Simulation summary

When the gas-phase reaction Co(acac)(CO)2 + NH3 → Co(NH2)(CO)2 + Hacac (acac: acetylacetonato) is calculated with ωB97M(2)//PBE0-D3(BJ) (remark: not checked against measurements; a ground state's spin is unsure), the reaction enthalpy ΔH$_{r}$ at T = 298 K is 143.2 kJ mol⁻¹.
We ran r2SCAN molecular dynamics on the O PKA in hafnium dioxide (monoclinic baddeleyite structure, axes a < b < c, β = 99°, bonded to 4 Hf, 192-atom cell at 0 K, kicked along [1 0.07 0.37], 61° from pointing at a bonded neighbour, on a line that passes 0.9 Å from the O atom 2.8 Å ahead) and found that its peak kinetic energy of any non-PKA atom (11.9 eV recoil) is 1.6 eV, its peak kinetic energy of any non-PKA atom (14.3 eV recoil) is 1.9 eV, its peak kinetic energy of any non-PKA atom (17.2 eV recoil) is 2.3 eV, its peak kinetic energy of any non-PKA atom (20.6 eV recoil) is 1.7 eV, its peak kinetic energy of any non-PKA atom (24.8 eV recoil) is 2.1 eV and its peak kinetic energy of any non-PKA atom (27.1 eV recoil) is 2.7 eV.
When the reaction O-H* + Ru(EtCp)(dmpd) → O-Ru(EtCp)* + Hdmpd (Ru(EtCp)(dmpd) = (2,4-dimethylpentadienyl)(ethylcyclopentadienyl)ruthenium) on a-SiO$_{2}$ (4.1 OH/nm²) (in-plane cell area 1.45 nm², pressure of the gas 10 Pa) is calculated with transition-state theory on rev-vdW-DF2//r2SCAN+rVV10 (remark: not checked against measurements; one patch of a glass that a learned potential made; the slab has a lower form), the −k$_{B}$ d ln k$_{des}$/d(1/T) of the gaseous product at 250 °C is 1.70 eV and the decadic logarithm of the rate constant for release of the gaseous product from the surface in s⁻¹ at 250 °C is 3.3.
We ran PBEsol ΔSCF on r2SCAN+rVV10 geometries on a C atom (in C5MoO5; bonded to O and Mo; one of 5 alike) of reacted Mo(CO)6 (split into C5MoO5 (on Al and Ni) and CO (on Ni)) on bare NiAl(110) (coverage 1.08 per nm²) (remark: its lab check passed, but had no case like this; other products may be lower) and found that its BE(C 1s) relative to the Fermi edge with single-line experimental calibration is 286.16 eV.
We ran DD-RSH-CAM on P on O's site in HfZrO4 (P-1) (an ordered alloy, on the 2i site with 1 Hf + 2 Zr + 1 O neighbours at a mean 2.20 Å) (remark: a further charge may be stable; this method missed its lab check) and found that its maximum stable charge state, q$_{max}$ is 5 e and its lower limit of the stable charge states is -1 e.
We ran RPBE//r2SCAN+rVV10 on the reaction AsH3(g) + Cl* → AsH2* + HCl(g) (exchange with a surface group; the two bonds swap partners) at a surface Ge atom next to Si on Cl-covered Si(001)-2×1 (2.36 nm² cell) (remark: not checked against measurements) and found that its E$_{act}$ (adsorbed reactants → TS) is 1.57 eV, its E$_{TS}$ relative to the separated reactants is 1.65 eV and its backward activation energy from the adsorbed product complex is 0.56 eV.
We ran r2SCAN+rVV10 on one Pd atom on free-standing graphene with a six-atom hole (one ring) whose 6 rim atoms each carry one H (where it lands) and found that its q$_{Bader}$(Pd) is 0.18 e, its Hirshfeld atomic spin moment, Pd is 0.00 μ_B, its spin moment of the whole cell (N↑ − N↓) is 0 μ_B and its shortest Pd–C distance d$_{min}$ is 2.12 angstrom.
When the gas-phase dissociative ionization e⁻ + Cu(acac)(PF3) → Cu(acac)⁺ + PF3 + 2 e⁻ (acac: acetylacetonato) is calculated with PBE0-D3(BJ)//ωB97X-D3(BJ) (remark: not checked against measurements; the double hybrid and the other functionals disagree), the thermochemical threshold E$_{th}$(0 K) is 8.96 eV.
When gaseous CI3⁻ (singlet, anion of: triiodomethyl radical) is calculated with ωB97X-D3(BJ), the zero-point vibrational energy is 0.109 eV.
When the reaction O-H* + AlMe2(OiPr) → O-AlMe2* + iPrOH (AlMe2(OiPr) = isopropoxodimethylaluminium) at a full inhibitor layer of aniline (bound by aniline + OH* → C6H6N* + H2O; 4.5 per nm²) on a-Al$_{2}$O$_{3}$ (7.2 OH/nm²) (lateral cell area: 1.11 nm²) is calculated with optB88-vdW//r2SCAN+rVV10 (remark: not checked against measurements; one patch of a glass that a learned potential made; the slab has a lower form), the E(adsorbed products) − E(separated reactants) is -0.67 eV and the energy of the separated products relative to the separated reactants is -0.50 eV.
We ran r2SCAN-D4//PBE0-D3(BJ) on the gas-phase reaction CH3NCHC(CH2)OH → CH3NCHCCH + H2O (remark: the same calculation in ωB97M-V missed its lab check on main-group barriers) and found that its activation enthalpy at 298 K (one step) is 336.6 kJ mol⁻¹.
When Hf on the Ga site at the 180° domain boundary on the (21$\bar{3}$0) plane in wurtzite GaN (IDB*, kink density 1 per 2.5 cells, wall displacement via kink migration, charge +1, wall coverage one defect per 87 Å²) is calculated with PBEsol on r2SCAN+rVV10 geometries (remark: not checked against measurements; uncorrected for its images' field, which can attract the wall), the defect–domain-wall binding energy (positive = attractive) is 0.126 eV and the abs(ΔE) between the two domains is 0.000 eV.
When the aqueous conversion of [Zr(C2H4NO2)(OH)3(H2O)] (distorted octahedral, singlet, ligand bound by 1 amine N and 1 carboxyl O) to [Zr(C2H4NO2)(OH)3(H2O)2] (capped octahedral, singlet, ligand bound by 1 amine N and 1 carboxyl O) (balanced by liquid water; ligand, in any protonation state: glycinate) is calculated with PBE0-D3(BJ)/SMD//B3LYP-D4 with no outer waters (remark: not checked against measurements), the ΔG⦵ at 25 °C is 18.2 kJ mol⁻¹.
When the gas-phase DEA channel ZrF(NH$_{2}$) + e⁻ → ZrF⁻ + NH$_{2}$ is calculated with B2GP-PLYP-D3(BJ)//ωB97X-D3(BJ) (remark: not checked against measurements; a ground state's spin is unsure; spin-contaminated), the thermochemical threshold E$_{th}$(0 K) is 3.59 eV.
We ran r2SCAN ΔSCF on r2SCAN+rVV10 geometries on a surface Ru atom (bonded to 9 Ru, and to Cl of the adsorbate; 1.2 Å below the adsorbate-free surface's top heavy atom) beside intact adsorbed MoOCl4 on Ru(0001)-(2×2) with 0.25 ML of O in hcp sites (surface concentration Γ = 0.99 nm⁻²) (remark: its lab check passed, but had no case like this; at best metastable, as a reacted form is lower) and found that its BE(Ru 3d5/2) relative to the Fermi edge with single-line experimental calibration is 279.64 eV, its binding energy offset of the ruthenium 3d5/2 photoemission peak from the substrate's own peak is -0.35 eV, its Ru 3d5/2 core-level shift excluding final-state screening, relative to the same line of the substrate is -0.30 eV and its final-state term of ΔE$_{B}$(Ru 3d5/2) relative to the substrate peak is -0.05 eV.
We ran r2SCAN on HSE06 geometries on a $\mathrm{V_{N}}$-$\mathrm{P_{Si}}$ pair in beta-silicon nitride (P6$_{3}$/m) (charge -3, spin 1/2, on the N site with 3 Si at a mean 1.74 Å, about Cs symmetry, nucleus: P with 2 Si at 2.16 Å, part of the defect and with the most spin) (remark: its atoms moved far from the named sites; the isotropic part lacks core polarization) and found that its isotropic component of the phosphorus-31 hyperfine tensor is 1220 MHz and its axial hyperfine parameter b of phosphorus-31 (with A∥ = a + 2b) is 185 MHz.